Calculated properties

Formula  System  Functional  Remark  Saddle-point energy relative to the isolated reactants [eV]  ETS − EIS, with the adsorbed state as initial state (IS) [eV]  Increase in TS energy caused by the inhibitor, relative to the uninhibited surface, each at its best site [eV]  Energy of the adsorbed products relative to the separated reactants [eV]
pristine Mo(110)  reaction Ru(EtCp)2 → C14H17Ru* + H* (by C-H scission; Ru(EtCp)2 = bis(ethylcyclopentadienyl)ruthenium) at a full inhibitor layer of acetylacetone (enol) (bound by Hacac → C5H7O2* + ½ H2; 3.3 per nm²), 1.54 nm² cell  r²SCAN+rVV10  not checked against measurements  2.00  2.68  5.10  1.13